Simulation summary

GaN3Zr4 (P63/mmc) by PBEsol -> calculated density 7.19 g/cc, energy relative to the most stable decomposition products 7 meV/atom, total density of states (TDOS) at E_F 0.24 per eV per atom
ilmenite sodium antimonate by r2SCAN -> calculated density 4.94 g/cc, energy relative to the most stable decomposition products -86 meV/atom, cohesive energy E_c 4.22 eV/atom; vs observed: density = 4.8 g/cm³ (powder, commercial grade, about 95% pure)